DFT results

Ba3LaAs2 (space group Immm) | MACE-MPA-0 (machine-learned potential) | E_form: -0.83 eV/atom
SnCdO2 (space group P4mm) | DFT-LDA | E_form: -1.04 eV/atom
C15 ScAl2 (space group Fd-3m) | GGA-PBEsol | E_form: -0.49 eV/atom; vs observed: formation enthalpy -141.6 kJ/mol (reaction calorimetry)
Sr2ScNbO6 (space group P4/mmm) | AM05 (remark: doubtful: it includes the strain energy of another functional's geometry) | E_form: -3.27 eV/atom
YPt4B (space group P6/mmm) | PET-OMat-S (machine-learned potential) | E_form: -0.79 eV/atom
ordered Cd0.5Zn0.5Se0.5Te0.5 (space group I-4m2) | SevenNet-0 (machine-learned potential) | E_form: -0.56 eV/atom
GaAl2B3N6 (space group P3m1) | GGA-PBEsol | E_form: -0.87 eV/atom
ordered Zr0.8Hf0.2O2 (space group Immm) | SevenNet-l3i5 (machine-learned potential) | E_form: -3.31 eV/atom